Ru₂SbZn in Fm3̄m by DFT (r2SCAN) → density of states at the Fermi level 0.30 per eV per atom
C₁₅H₁₄F₂N₂O in P2₁2₁2 by hybrid DFT (HSE06) → calculated E_gap 4.7 eV
SnTeSe3 in P63mc by r²SCAN+rVV10 → Vzz(Sn) -6.50 ×10²¹ V/m², η of the EFG at Sn 0.00
Ga₂HgPo₄ in I4̄ by r²SCAN+rVV10 → electron eff. mass (ab plane) 0.020 mₑ, electron effective mass along [001] 0.084 mₑ
Ti2Al3 in P4/m by DFT (r2SCAN) → shortest Ti–Al distance 2.69 Å, Al–Al nearest-neighbor distance 2.71 Å
C₈H₁₁N₅ in P1̄ by r²SCAN+rVV10 shifted to the HSE06 gap → long-wavelength limit of the optical refractive index n∞ 1.74, optical permittivity ε_opt 3.03, refractive index at 589 nm 1.77, optical birefringence (λ → ∞) 0.405, birefringence at 589 nm 0.442, Abbe value 31
CaGe₆Rh₄ in I4̄2m by DFT (r2SCAN) → R(450 nm) 49 %, R(550 nm) 51 %, R(633 nm) 48 %, R(650 nm) 48 %
BiRhTe in P2₁/c by DFT (r2SCAN) → avg. Im ε_inter for λ from 800 to 2500 nm 18
AuCu₁₄Mn in Amm2 by DFT (r2SCAN) → Mn 3d contribution to N(EF) in states per eV per Mn atom 0.31, Cu 3d contribution to N(EF) in states per eV per Cu atom 0.092, Au 5d contribution to N(EF) in states per eV per Au atom 0.084
BaBr₆HgU in P3̄1c by r²SCAN+rVV10 → Vzz(Ba) 4.12 ×10²¹ V/m², η of the EFG at Ba 0.00, magnitude of the Ba quadrupole coupling constant 23.5 MHz, max. NQR freq. (Ba) 11.7 MHz, Vzz(Br) 7.42 ×10²¹ V/m², η of the EFG at Br 0.59
Ba₂GaTe₅Zr in Cmc2₁ by r²SCAN+rVV10 → EF-referenced center of mass of the occupied Zr 4d partial DOS -3.00 eV, per-atom electron population of the occupied Te(5s) states 1.8, EF-referenced center of mass of the occupied Te 5s partial DOS -11.60 eV, per-atom electron population of the occupied Te(5p) states 4.8, EF-referenced center of mass of the occupied Te 5p partial DOS -3.13 eV
Sr2Cu5Si3 in Ibam by DFT (r2SCAN) → R(450 nm) 44 %, R(550 nm) 60 %, R(633 nm) 62 %, R(650 nm) 63 %
AsCaF₇ in P1̄ by DFT (r2SCAN) → magnitude of the As quadrupole coupling constant 43.3 MHz, max. NQR freq. (As) 21.8 MHz
CoFe₃ in P2/m by DFT (r2SCAN) → spectral width of the hyperbolic regime 0.00 eV, avg. Im ε_inter for λ from 800 to 2500 nm 29
HfZr2PdCu2Al3 in Amm2 by DFT (r2SCAN) → shear modulus 77.6 GPa, E-modulus 197 GPa, Poisson coefficient 0.27, crystal density 7.44 g/cm^3, inverse volume compressibility 140 GPa, universal elastic anisotropy (AU) 0.38
LaPd₉Zn₃ in C2/m by DFT (r2SCAN) → real dielectric function ε1(633 nm) -2.3, imaginary part of the dielectric constant at a wavelength of 633 nm 19
N₂NiRa₂ in I4/mmm by DFT (r2SCAN) → mean-field transition temperature TMF 174 K, Weiss constant θ -221 K, magnon bandwidth 60 meV, spin-wave velocity along the fastest direction 36 km s⁻¹
CuMgMn3O8 in C2/m by r²SCAN+U → effective density of states in the valence band at 300 K 9.3e+19 cm^-3, E(VB) − E(VB−1) in the spin channel of the valence-band maximum 1.05 eV, energy distance to the opposite-spin VBM 0.39 eV
BiGe₂Sr₂ in Cmmm by r²SCAN+rVV10 → average volume per atom 29 Å³/atom
Ge₂PdZr₆ in P6̄2m by DFT (r2SCAN) → per-atom electron population of the occupied Ge(4p) states 3.1, EF-referenced center of mass of the occupied Ge 4p partial DOS -2.57 eV
SrSeO3 in Pnma by DFT (r2SCAN) → mean Bader basin volume V_Bader of Sr 17.0 Å^3, mean Bader basin volume V_Bader of Se 13.6 Å^3, mean Bader basin volume V_Bader of O 15.3 Å^3
KVO₂(SO₄)·H₂O in P2₁2₁2₁ by r²SCAN shifted to the HSE06 gap → lowest photon energy with direct absorption coefficient α_dir ≥ 1 μm⁻¹ 3.08 eV, calculated absorption onset relative to the band gap 0.00 eV, lowest photon energy with direct absorption coefficient α_dir ≥ 10 μm⁻¹ 3.84 eV, direct absorption coefficient at 589 nm 0.00 per μm, theoretical maximum power conversion efficiency of a 0.5 μm thick solar cell from direct absorption 3.4 %
Th2Zn17-type Fe₁₇Gd₂ by DFT (r2SCAN) → wavelength of the reflectance dip 430 nm, reflectance at the dip minimum 51 %
CrO3 in C2/c by r²SCAN+rVV10 → effective mass of electrons at an angle of 7° to the normal of the ab plane 6.5 mₑ, electron mass 7° off the a-axis 18 mₑ